Simulation summary

Q: What does PBEsol on HSE06 geometries give for a Zr atom occupying a Si lattice site next to a Zr atom occupying a Si lattice site (Zr_{Si}–Zr_{Si}) in alpha-quartz SiO₂ (charge -1, spin 1/2, about C1 symmetry, nucleus: Zr with 4 O at 1.97 to 1.99 Å, part of the defect and with the most spin) (remark: not checked against measurements; a lower, rearranged state exists)?
A: The quadrupole coupling eQVzz/h of ⁹¹Zr is 54.5 MHz.

Task: estimate the hybrid DFT (HSE06) result for a Bi atom occupying a Te lattice site (Bi_{Te}) in Mg₃CdTe₄ in P4̄3m, cubic (an ordered alloy) (remark: spin-orbit coupling matters here, and is left out; a charge may not be stable; the host's gap may be too narrow; not checked against measurements).
Answer: transition level above valence band (+3/+2) 0.14 eV, transition level below conduction band (+3/+2) 2.61 eV, transition level above valence band (+2/+1) 0.39 eV, transition level below conduction band (+2/+1) 2.37 eV, transition level above valence band (+1/0) 0.54 eV and transition level below conduction band (+1/0) 2.21 eV